At the r2SCAN+rVV10 level, the reaction Br* + H* → HBr(g) (recombinative desorption) at the two atoms of the upper terrace's last dimer (Si-Br and Si-H) on stepped Si(001)-(2×1) (rebonded SB steps, otherwise clean) (periodic surface cell, 4.73 nm²) (remark: this method missed its lab check on barriers; a lower path may exist; no saddle was found; other bonds change too; the steps were kept buckled, though a level form with spins is lower in some methods) shows an activation barrier of 2.87 eV.
According to DD-PBE0 on HSE06 geometries, C on O's site next to Nb on Hf's site in monoclinic HfO2 (P21/c) (charge +2, spin 1/2, on the O site with 3 Hf at a mean 2.08 Å, about C1 symmetry, nucleus: Hf with 7 O at 2.02 to 2.24 Å, 3.1 Å from the atom with the most spin) has a Voronoi spin population of the atom of 0.010 electrons.
According to DD-PBE0, self-trapped holes (a peroxide at charge +2) in amorphous Ga-Zn oxide (Ga:Zn = 5:1) (EF at the CBM, relative to the defect-free film) (remark: a learned potential made the glass; not checked against measurements, and a related check on crystals missed) has a formation-energy standard deviation over sites, Fermi level set at the VBM, charge +2 of 0.24 eV.
At the r2SCAN+rVV10 level, AlN(0001) with 2.0 × 10¹⁴ HCl/cm² adsorbed on an initial termination of 75% Al–NH₂ and 25% Al–NH₃ (1.00 nm^2 surface supercell) (remark: a rebuilt layer, which a real surface needn't reach; the polar slab has an unscreened field) shows an E_HOMO of the slab's top half (vs. vacuum level) of -5.74 eV and a LUMO level of the upper half of the slab relative to vacuum of -1.32 eV.